DFT results

Compound & Space group & Case & Functional & Remark & Volume [Å3/atom] \\
\hline
tetragonal WMoSi4 & I4_1/amd & - & MACE-MPA-0 (machine-learned potential) & - & 13.5 \\
rhombohedral PbSiAs2 & R3m & P = 3 GPa & rev-vdW-DF2 & doubtful: the cell's symmetry or starting geometry may have kept it from a lower structure & 26.0 \\
W2Se3S & Cm & -1.5% biaxial strain in the (100) plane & r2SCAN+rVV10 & - & 19.7 \\
SrPbHf2O6 & P4/mmm & - & optB88-vdW & - & 14.2 \\
Ag2CuGa & P4/mmm & at 16 GPa & GGA-PBEsol & - & 13.5 \\
orthorhombic Al4As3Sb & Pmm2 & -2.4% (100) biaxial strain & PET-MAD-S 1.6 (machine-learned potential) & - & 23.7 \\
orthorhombic Pb3Sn2O7 & Cmcm & - & MACE-MPA-0 (machine-learned potential) & - & 15.1 \\
trigonal SnSi3 & P3m1 & P = 1.5 GPa & r²SCAN & - & 22.9 \\
trigonal In2SeS & P3m1 & - & MACE-MPA-0+D3(BJ) (machine-learned potential) & - & 28.7 \\
monoclinic PbSn & P2/c & - & DFT-LDA & - & 28.7 \\
monoclinic AlIn5As6 & Cm & [010] axis strained uniaxially by -1% & GGA-PBEsol & - & 27.0 \\
orthorhombic Al2YN3 & Immm & - & GGA-PBE & - & 10.8 \\
hexagonal ZnSnS2 & P-6m2 & - & rev-vdW-DF2 & - & 27.6 \\
InSe & I4/mcm & - & GGA-PBE & - & 29.0 \\
TiGa3N4 & Pm-3m & - & SevenNet-0 (machine-learned potential) & - & 9.8 \\
MgZnO2 & Ima2 & +0.75% uniaxial strain along [010] & rigid-ion Morse (force field) & - & 11.9 \\